Calculated properties

Ta2CuAl(110) (Pmmm), 4.6 Å film / PBEsol / mean distance to the closest neighbouring atom: 2.653 Å / vertical distance between the film's topmost and bottommost nuclei: 3.265 Å / shortest nearest-neighbor distance: 2.612 Å
NiSe (P4/nmm), sheet, 3 layers / PBE+D3(BJ) / mean distance to the closest neighbouring atom: 2.353 Å / vertical height h between the lowest and highest atoms: 13.34 Å / average interlayer spacing: 5.157 Å
WNbO4(010) (Cmmm), 14.1 Å film / PBEsol / mean distance to the closest neighbouring atom: 1.959 Å / vertical distance between the film's topmost and bottommost nuclei: 13.69 Å / shortest nearest-neighbor distance: 1.867 Å
AuCuSn8(010) (C222), 11.8 Å film / PBE / mean distance to the closest neighbouring atom: 2.779 Å / vertical distance between the film's topmost and bottommost nuclei: 8.714 Å / shortest nearest-neighbor distance: 2.727 Å